Calculated properties

[AM05] titanium aluminide [Pm-3m], cell parameters taken from FeAl: N(E) within ~0.2 eV of EF = 0.737 states/eV per atom, Fermi velocity averaged over the Fermi surface = 3.648 10⁵ m/s
[r2SCAN] VZn5 [Cmmm]: N(E) within ~0.2 eV of EF = 0.394 states/eV per atom
[WC] 4H-elemental silver: N(E) within ~0.2 eV of EF = 0.280 states/eV per atom, Fermi velocity averaged over the Fermi surface = 13.44 10⁵ m/s
[vdW-DF-C09] AgAl3 [Pmmn]: N(E) within ~0.2 eV of EF = 0.286 states/eV per atom
[LDA] Cu3O [P6322]: N(E) within ~0.2 eV of EF = 0.160 states/eV per atom
[r2SCAN] K2NaZnF6 [Fm-3m] (remark: doubtful: the average over energy may be far from the value at the Fermi level itself, and can even change the other way): N(E) within ~0.2 eV of EF = 0.842 states/eV per atom
[OFR2] PtRhB2 [I-4m2]: N(E) within ~0.2 eV of EF = 0.468 states/eV per atom, Fermi velocity averaged over the Fermi surface = 4.882 10⁵ m/s
[r2SCAN-L] ScRhZn2 [I4/mmm], cell parameters taken from ScRhCu2: N(E) within ~0.2 eV of EF = 0.269 states/eV per atom, Fermi velocity averaged over the Fermi surface = 7.612 10⁵ m/s
[PBEsol] ScRhAu2 [P4/mmm]: N(E) within ~0.2 eV of EF = 0.167 states/eV per atom
[rev-vdW-DF2] TaRu2Cu [I-4m2], cell parameters taken from TaRu2Pt: N(E) within ~0.2 eV of EF = 1.476 states/eV per atom, Fermi velocity averaged over the Fermi surface = 1.956 10⁵ m/s, maximum local spin moment = 0.027 μB
[GAM] MgSbS [Pmn21]: N(E) within ~0.2 eV of EF = 0.332 states/eV per atom
[HSE06] Mn2CoZn [P4mm], at p = 5 GPa (remark: doubtful: it relaxed to a cell whose proportions differ from the given one's by over 8%): N(E) within ~0.2 eV of EF = 0.323 states/eV per atom, spin polarization ratio near the Fermi energy = -18.35 %, maximum local spin moment = 4.338 μB
[HSE06] WTi2C3 [Amm2]: N(E) within ~0.2 eV of EF = 0.367 states/eV per atom
[r2SCAN] Y2Ir2Cu [Immm], -4.5% uniaxial strain along [010], other dimensions held: N(E) within ~0.2 eV of EF = 0.640 states/eV per atom, E_strained − E_unstrained = 29.56 meV/atom, stress along the uniaxial loading direction (positive for tension) = -11.38 GPa
[LDA] Zr2CuAl [Pmmm]: N(E) within ~0.2 eV of EF = 0.764 states/eV per atom, Fermi velocity averaged over the Fermi surface = 4.294 10⁵ m/s
[WC] Ga4Sn [C2/m]: N(E) within ~0.2 eV of EF = 0.353 states/eV per atom, intraband plasma frequency ωp (isotropic average) = 7.679 eV, ρ × λ (directional average) = 10.13 10⁻¹⁶ Ω m²